DFT results

Compound & Space group & Case & Functional & Remark & Result \\
\hline
V_O defect in amorphous InGaZnO$_4$ with a low density of 5.53 g/cm³ & - & averaged over all O with 2 Ga and 1 Zn nearest neighbours & DFT (r2SCAN) & a learned potential made the glass; not checked against measurements & site energy relative to the O-site mean in charge state +2 0.17 eV \\
Pt adatom on Al/Pt-terminated fluorite PtAl2(110) & - & unreconstructed & r2SCAN + transition-state theory with r2SCAN vibrations & this method missed its lab check on pure metals' adatoms; this ideal face wouldn't be stable in equilibrium & log10 of the defect diffusion coefficient in cm²/s at 300 °C perpendicular to [$\bar{1}$10] -25.0 \\
the reaction SiF2N(CH3)2* → SiFN(CH3)2* + F* on Si-terminated tetragonal WSi2(112) & - & - & optB88-vdW//rev-vdW-DF2 & not checked against measurements & surface reaction energy ΔE, each adsorbate in its own cell 0.33 eV \\
W2N & I41/amd & r2SCAN structure & LAK & the lattice has imaginary phonons at 295 K in one or more functionals & G/A (ballistic) across (001) 0.713 ×10¹⁵ S/m²; G/A (ballistic) across (100) 0.866 ×10¹⁵ S/m²; G/A (ballistic) across (110) 0.860 ×10¹⁵ S/m²; G/A (ballistic) across (101) 0.858 ×10¹⁵ S/m²; G/A (ballistic) across (111) 0.859 ×10¹⁵ S/m² \\
TaSi$_2$ (tantalum disilicide) & P6$_2$22, hexagonal & interstitial manganese diffusion & PBEsol on r2SCAN geometries & - & Mn magnetic moment at the saddle point 0.0 μ_B \\
Hf$_{0.5}$Zr$_{0.5}$O$_2$ with the monoclinic P21/c structure, N incorporated on 9.38% of anion sites, O-site vacancies (4.69%) providing charge compensation & - & cell and ions relaxed to zero stress, single Hf$_{16}$Zr$_{16}$O$_{55}$N$_6$ SQS cell & hybrid DFT (HSE06) & not checked against measurements & theoretical band-gap energy (counting any defect levels) 4.66 eV \\
solid Ga(NMe3)H3 & - & molecular crystal, space group R3 & rev-vdW-DF2 & this method missed its lab check on differences between like compounds & zero-point energy contribution to the sublimation enthalpy -2.9 kJ mol⁻¹ \\
4H-SiC & P63mc & B on C's site next to interstitial O, 4H polytype, charge 0, spin 1/2, on the hexagonal site of C, about Cs symmetry, nucleus: B with 1 O at 1.40 Å and 3 Si at 1.89 to 2.09 Å, part of the defect and with the most spin & DD-PBE0 on HSE06 geometries & this charge is never the stable one & ¹¹B Fermi contact term A$_{iso}$ 24.7 MHz; ¹¹B anisotropic hyperfine constant b (A∥ = a + 2b) 29.6 MHz; ¹¹B nuclear quadrupole coupling eQV_zz/h -2.48 MHz; net unpaired spin inside the atomic Voronoi polyhedron 0.422 electrons \\
the gas-phase reaction Al(C2H5)2(CH3) → Al(C2H5)2 + CH3 & - & - & RPBE//PBE0-D3(BJ) & not checked against measurements & ΔH$_{rxn}$ at 298 K 301.6 kJ mol⁻¹ \\
the gas-phase dissociative electron attachment e⁻ + IrO2Cl → IrO2 + Cl⁻ & - & - & CCSD(T)//ωB97X-D3(BJ) & not checked against measurements; some of this molecule's thresholds have a large triples correction & reaction threshold energy from thermochemistry at 0 K -0.10 eV \\
gas-phase reaction GaF3 → GaF2 + F & - & - & PBE0-D3(BJ) & not checked against measurements & ΔH$_{diss}$(298 K) of the bond 483.6 kJ mol⁻¹; reaction entropy at a temperature of 298 K and a pressure of 1 bar 145 J/(mol K) \\
cleavage of the Si–O bond in Si(OH)$_3$-OH by aqueous HF$_2$⁻ & - & 3 extra explicit H2O, [etchant] = 1 M, associative pathway & PBE0-D3(BJ)/SMD//B3LYP-D4 & this method missed its lab check & free energy of the product complex with respect to the isolated reactants at 25 °C -4.8 kJ mol⁻¹ \\
SiBr$_2$ on the Si-terminated (110) surface of Mo$_3$Si & - & - & rev-vdW-DF2 & this method missed its lab check on binding energies; some starts fell apart, so it may be short-lived & adsorption free energy in the harmonic approximation at 200 °C and 10 Pa -1.16 eV; adsorption free energy in the harmonic approximation at 300 °C and 10 Pa -0.90 eV; adsorption free energy in the harmonic approximation at 400 °C and 10 Pa -0.63 eV \\
clean Ru(0001) surface & - & tetrakis(dimethylamido)hafnium adsorbed on a full inhibitor layer of aniline (bound by aniline → C6H6N* + ½ H2; 1.9 per nm²), in-plane cell area 1.57 nm² & r2SCAN+rVV10 & - & closest N···H contact, N of the molecule to H of an inhibitor 2.24 Å; closest Hf···N contact, Hf of the molecule to N of an inhibitor 2.61 Å; h(Hf) of the precursor above the uppermost heavy atom of the unperturbed layer 2.5 Å; q$_{Bader}$ of the adsorbed molecule 0.03 e \\
gas-phase dissociative ionization e⁻ + Al(vinyl)3 → Al(vinyl)2 + C2H3⁺ + 2 e⁻ & - & - & CCSD(T)//ωB97X-D3(BJ) & not checked against measurements & reaction threshold energy from thermochemistry at 0 K 12.59 eV \\
Ir (iridium) & Fm$\bar{3}$m, cubic & substitutional Ge on the Ir site at the 1/2⟨110⟩ edge dislocation, 1/2⟨110⟩(111) slip system, dislocation line along ⟨112⟩, one defect every 9.4 Å along the dislocation & DFT (PBEsol) & - & shortest interatomic distance to Ge at the core 2.47 Å; q_Löwdin(Ge) at the dislocation core -0.37 e; distance of the lowest-energy site from the dislocation core centre 3.4 Å; percentage excess in Voronoi volume at its preferred site in the pristine core 8.3 % \\
Si(100)-(2×1) with two H per dimer, one on each dimer atom & - & reaction Hf(NEtMe)4 → Hf(NEtMe)3* + NEtMe* (opening one of the surface's Si-Si bonds; Hf(NEtMe)4 = tetrakis(ethylmethylamido)hafnium), surface cell area 1.18 nm², p = 10 Pa & transition-state theory on HSE06-D3(BJ)//r2SCAN+rVV10 & r2SCAN+rVV10 missed its lab check on sticking probabilities; crowded by its periodic images; the product can fall back, so it assumes a further step that takes 1 s; with estimated vibrations & log10(r$_{net}$ / s⁻¹) per site at 150 °C, competing reactions neglected -11.2; log10(r$_{net}$ / s⁻¹) per site at 250 °C, competing reactions neglected -12.1; log10(r$_{net}$ / s⁻¹) per site at 350 °C, competing reactions neglected -12.7; log10(r$_{net}$ / s⁻¹) per site at 450 °C, competing reactions neglected -13.2 \\
gas-phase reaction [Sc(OiPr)3]2 → 2 Sc(OiPr)3 & - & - & a collision-limit estimate on ωB97M-V//PBE0-D3(BJ) & not checked against measurements & log10(k∞,max/s⁻¹) at 200 °C -8.5; log10(k∞,max/s⁻¹) at 300 °C -3.0; log10(k∞,max/s⁻¹) at 400 °C 0.9 \\
HfO2 & Pca21 & interstitial Mg & hybrid DFT (HSE06) & - & Mg–O nearest-neighbour bond length for charge +2 1.88 Å; Mg–O nearest-neighbour bond length for charge 0 1.91 Å \\
low-cristobalite SiO$_2$ (101) facet terminated by single silanols at 4.9/nm² & - & surface O atom (bonded to Si, and to Si of the adsorbate; 0.1 Å above the adsorbate-free surface's top heavy atom) beside the adsorbed product of the step O-SiH(NMe2)2* → O-SiH2(NMe2)* + MeN=CH2 (earlier: SiH(NMe2)3 binds at O-H and loses NMe2 as HNMe2), 0.61 nm⁻² coverage & HSE06 ΔSCF on r2SCAN+rVV10 geometries & its lab check passed, but had no case like this; the product may have lower forms & O 1s binding energy (referenced to the vacuum level of the adsorbate-free surface, calibrated to one measured line) 537.99 eV; ΔBE(O 1s) vs. the substrate peak 0.04 eV \\
amorphous phase of In-Ga-Zn-O with 4:2:3 cation stoichiometry & - & Ga atom (bonded to 4 O; 3.26 Å from the defect) at an O vacancy (charge 0; the missing O was bonded to 2 In and 1 Ga; nearest metals Ga at 1.6 Å, In at 1.8 Å, In at 1.9 Å, In at 3.1 Å and Ga at 3.3 Å) & DFT (r2SCAN) & not checked against measurements; a learned potential made the glass; with the core hole its sign may differ & initial-state ΔBE(Ga 1s) vs. the Ga mean in the defect-free film -0.14 eV; initial-state gallium 1s core-electron binding energy minus that of the same atom without the defect -0.02 eV \\
reaction TeI$_4$(g) + e⁻ → TeI$_3$⁺(g) + I(g) + 2e⁻ & - & - & CCSD(T)//ωB97X-D3(BJ) & not checked against measurements & reaction threshold energy from thermochemistry at 0 K 8.20 eV \\
O vacancy occupied by a single H atom in amorphous In-Ga-Zn-O (In:Ga:Zn = 1:3:6) & - & H bound to Ga/Zn at 1.70/1.78 Å, q = +1, no O closer to H than the one at 2.63 Å & DFT (r2SCAN) & a learned potential made the glass; this method's wavenumbers just missed their lab check & highest harmonic wavenumber of H 1457 cm⁻¹; Bader charge of H -0.47 e \\
tetragonal (P42/nmc) phase of HfO$_2$ doped with Ca on 3.12% of cation sites, with 1.56% of the O sites vacant for charge compensation & - & film constrained in plane to the (111) net of the polar phase, biaxially strained by -1%, own lowest-energy orientation, alloy modeled by one Hf$_{31}$CaO$_{63}$ SQS & r2SCAN+rVV10 & the tetragonal cell is distorted, and is tetragonal only on average & cell volume divided by the number of cation sites 33.06 Å³; average in-plane normal stress, (σ$_1$ + σ$_2$)/2, tension positive -1.2 GPa \\